According to optB88-vdW, MnCo5 (space group P-62m) (remark: doubtful) has a total magnetic moment per atom of 0.49 Bohr magnetons per atom.